Crystal	Case	Method	Remark	Result
the gas-phase dissociative ionization e⁻ + FeH(CO)4 → Fe(CO)4⁺ + H + 2 e⁻	-	B2GP-PLYP-D3(BJ)//ωB97X-D3(BJ)	not checked against measurements; a ground state's spin is unsure	0 K thermochemical threshold energy 10.64 eV
uncovered (111) face of rhodium	N atom (bonded to 3 Rh of the surface) of reacted NF3 (split into N (on Rh) and 3 × F (on Rh)), surface concentration Γ = 1.01 nm⁻²	PBEsol ΔSCF on r2SCAN+rVV10 geometries	not checked against measurements; other products may be lower	EB(N 1s) + Φ(adsorbate-free surface) − EB(N 1s of N bonded to 3 F in gas-phase NF₃) -11.20 eV